DFT results

| Compound | Method | Remark | E<sub>ads</sub> (vs. isolated atom, negative = bound) [eV] |
|---|---|---|---|
| Cu adatom on bare InAs(110) | PBEsol | the same calculation in r2SCAN+rVV10 missed its lab check on metal adatoms; the adatom is metastable, as it's lower once it enters or rearranges the surface | -2.580 |